Relaxed structures from a DFT study of Cu substituting for Al at the Σ5 (210)[001] symmetric tilt grain boundary in CsCl-type RuAl

They can include metastable forms and reference structures, such as a clean host or a free molecule. Learned potentials proposed many of the starting structures, and made any amorphous part.

A bicrystal and its third vector (Al101CuRu102), relaxed in r2SCAN:
204
Lattice="8.9491 0 0 0 13.3405 0.0018 0 0.003 23.0984" pbc="T T T"
Al 1.492 8.792 0.239
Al 4.475 8.791 0.238
Al 7.458 8.791 0.238
Ru 0 10.864 0.198
Ru 2.983 10.864 0.198
Ru 5.966 10.864 0.199
Al 1.492 2.016 0.324
Al 4.474 2.017 0.323
Al 7.459 2.017 0.323
Ru 0 4.005 0.524
Ru 2.983 4.005 0.524
Ru 5.966 4.005 0.525
Al 1.492 5.799 1.626
Al 4.475 5.799 1.626
Al 7.458 5.799 1.626
Al 1.492 12.457 1.631
Al 4.474 12.458 1.63
Al 7.459 12.458 1.63
Ru 0 1.167 2.048
Ru 2.983 1.167 2.048
Ru 5.966 1.165 2.045
Ru 0.001 7.88 1.979
Ru 2.982 7.88 1.979
Ru 5.966 7.88 1.98
Al 1.492 3.218 2.713
Al 4.478 3.217 2.714
Al 7.454 3.217 2.714
Al 1.492 9.859 2.739
Al 4.474 9.861 2.733
Al 7.459 9.86 2.734
Ru 0 5.163 3.469
Ru 2.984 5.163 3.469
Ru 5.966 5.164 3.468
Ru 0 11.798 3.463
Ru 2.984 11.798 3.464
Ru 5.966 11.797 3.461
Al 1.492 0.497 4.088
Al 4.477 0.497 4.086
Al 7.455 0.497 4.086
Al 1.492 7.203 4.052
Al 4.476 7.201 4.051
Al 7.457 7.201 4.051
Ru 2.987 2.49 4.706
Ru 5.966 2.488 4.714
Ru 8.946 2.49 4.705
Ru 2.987 9.166 4.723
Ru 5.966 9.168 4.72
Ru 8.947 9.166 4.723
Al 1.492 4.455 5.454
Al 4.473 4.454 5.458
Al 7.459 4.454 5.458
Al 1.492 11.105 5.514
Al 4.476 11.108 5.518
Al 7.458 11.108 5.517
Ru 0 6.504 6.048
Ru 2.983 6.503 6.048
Ru 5.966 6.504 6.047
Ru 2.987 13.137 6.065
Ru 5.967 13.139 6.068
Ru 8.946 13.137 6.066
Al 1.492 1.817 6.683
Al 4.471 1.816 6.715
Al 7.461 1.816 6.715
Al 1.492 8.496 6.696
Al 4.479 8.496 6.701
Al 7.453 8.496 6.701
Ru 5.966 3.797 7.449
Ru 0.008 3.784 7.456
Ru 2.975 3.784 7.456
Ru 2.986 10.4 7.555
Ru 5.966 10.409 7.551
Ru 8.946 10.4 7.555
Al 1.491 5.83 7.961
Al 4.473 5.831 7.958
Al 7.46 5.831 7.958
Al 1.492 12.478 8.006
Al 4.485 12.498 8.021
Al 7.448 12.498 8.021
Ru 0.042 1.15 8.726
Ru 2.942 1.15 8.727
Ru 5.966 1.177 8.741
Ru 2.984 7.798 8.796
Ru 5.966 7.798 8.807
Ru 8.948 7.798 8.797
Al 4.458 3.075 9.476
Al 7.475 3.075 9.476
Al 1.492 3.046 9.56
Al 1.492 9.722 9.683
Al 4.478 9.727 9.687
Al 7.454 9.727 9.687
Ru 0 5.187 9.93
Ru 2.985 5.187 9.929
Ru 5.967 5.188 9.928
Ru 0.003 11.863 9.999
Ru 2.981 11.863 9.999
Ru 5.967 11.871 10.042
Al 4.434 0.577 10.599
Al 7.5 0.577 10.599
Cu 1.492 0.537 10.767
Ru 1.492 7.163 10.774
Ru 4.463 7.153 10.779
Ru 7.468 7.153 10.779
Ru 5.966 2.477 11.749
Al 1.492 4.627 11.792
Al 4.493 4.586 11.787
Al 7.44 4.585 11.787
Ru 2.986 2.584 11.87
Ru 8.945 2.583 11.87
Al 1.492 11.381 11.853
Al 4.455 11.353 11.862
Al 7.478 11.353 11.862
Ru 0.008 9.361 12.065
Ru 2.975 9.361 12.066
Ru 5.966 9.369 12.061
Al 1.491 0.881 13.137
Al 4.471 0.892 13.187
Al 7.461 0.892 13.186
Al 1.492 7.555 13.17
Al 4.477 7.567 13.167
Al 7.455 7.566 13.168
Ru 2.993 5.486 13.533
Ru 5.966 5.486 13.542
Ru 8.939 5.486 13.533
Ru 0.003 12.182 13.611
Ru 2.98 12.182 13.611
Ru 5.966 12.189 13.587
Al 1.492 3.475 14.223
Al 4.463 3.479 14.247
Al 7.47 3.479 14.247
Al 1.492 10.133 14.25
Al 4.477 10.139 14.253
Al 7.455 10.139 14.253
Ru 0.007 1.548 15.007
Ru 2.976 1.548 15.007
Ru 5.966 1.555 15.016
Ru -0.001 8.189 15.009
Ru 2.984 8.189 15.009
Ru 5.966 8.192 15.011
Al 1.492 6.149 15.591
Al 4.473 6.15 15.6
Al 7.46 6.15 15.6
Al 1.491 12.861 15.645
Al 4.475 12.859 15.641
Al 7.457 12.859 15.641
Ru 5.967 4.175 16.249
Ru 0.005 4.175 16.252
Ru 2.979 4.175 16.252
Ru 0 10.861 16.252
Ru 2.983 10.861 16.252
Ru 5.966 10.862 16.251
Al 1.492 8.89 16.991
Al 4.473 8.89 16.993
Al 7.459 8.89 16.993
Al 1.492 2.235 17.064
Al 4.47 2.238 17.062
Al 7.463 2.238 17.062
Ru 0 0.212 17.624
Ru 2.983 0.213 17.624
Ru 5.966 0.215 17.621
Ru 0.002 6.837 17.591
Ru 2.982 6.837 17.591
Ru 5.967 6.839 17.593
Al 1.492 4.847 18.24
Al 4.475 4.847 18.235
Al 7.458 4.847 18.236
Al 1.492 11.526 18.246
Al 4.475 11.527 18.245
Al 7.457 11.527 18.245
Ru 0 9.545 18.982
Ru 2.983 9.544 18.983
Ru 5.966 9.544 18.982
Ru 0 2.946 19.095
Ru 2.984 2.946 19.095
Ru 5.967 2.946 19.093
Al 1.492 7.518 19.507
Al 4.474 7.517 19.507
Al 7.459 7.517 19.507
Al 1.492 0.862 19.582
Al 4.475 0.862 19.581
Al 7.457 0.862 19.581
Ru 0 5.555 20.347
Ru 2.984 5.555 20.347
Ru 5.966 5.555 20.346
Ru 0 12.177 20.27
Ru 2.984 12.177 20.27
Ru 5.966 12.178 20.269
Al 1.492 10.264 21.005
Al 4.475 10.265 21.005
Al 7.458 10.265 21.005
Al 1.492 3.635 21.231
Al 4.475 3.634 21.23
Al 7.458 3.634 21.23
Ru 0 8.165 21.486
Ru 2.983 8.165 21.486
Ru 5.966 8.166 21.485
Ru 0 1.504 21.589
Ru 2.983 1.504 21.589
Ru 5.966 1.504 21.59
Al 1.492 12.797 22.136
Al 4.475 12.797 22.136
Al 7.458 12.797 22.136
Ru 1.492 6.197 22.326
Ru 4.476 6.198 22.326
Ru 7.457 6.198 22.326
